First-principles data

According to DFT-HSE06, BGaIn2P3Sb [Amm2] has a maximum zone-centre vibrational frequency of the computational cell of 597.1 cm⁻¹ and an In3BP3Sb–Ga3BP3Sb mixing energy (Amm2 endmembers as reference) of 30.41 meV per atom. At the DFT-PBEsol level, Cs2PbClI2Br3 [Fmm2] shows a maximum zone-centre vibrational frequency of the computational cell of 215.9 cm⁻¹.